Task: estimate the SevenNet-0 (machine-learned potential) result for Hf2Ge [I4/mcm].
Answer: V/N 19 Å³/atom

Q: What does DFT (PBEsol) give for RuAl [P4/mmm] (on the lattice of RuIr)?
A: The N(E) within ~0.2 eV of EF is 1.117 states/eV per atom, the direction-averaged Drude plasma frequency is 7.647 eV, the ab-plane unscreened plasma frequency is 7.887 eV, the unscreened plasma frequency along c is 7.142 eV, the bulk resistivity × MFP, directional mean is 4.876 10⁻¹⁶ Ω m² and the bulk resistivity × MFP, basal plane is 4.548 10⁻¹⁶ Ω m².